DFT results

Formula & Space group & Case & Functional & WF [eV] \\
\hline
La₃Ni₃Ga(010) surface & Cmcm & spin-restricted & r2SCAN meta-GGA & 2.09 \\